| Compound | Space group | Case | Method | Result |
|---|---|---|---|---|
| monoclinic La₂Co₂Ge₂N | No. 12 | - | DFT (r2SCAN) | lattice parameter a 11.21 Å; cell length b 3.929 Å; unit-cell parameter c 7.083 Å; density ρ 7.315 g cm⁻³; average nearest-neighbor distance 2.204 Å; β (conventional cell) 126.1 degrees |
| tetragonal Fe-Ni compound Fe₃Ni | No. 139 | point defect Au(Ni), site fraction 1/9 | DFT (r2SCAN) | lattice parameter a 3.484 Å; unit-cell parameter c 7.835 Å; average distance from the impurity site to the 12 nearest atoms 2.634 Å; relative change in mean atomic volume 1.848 % |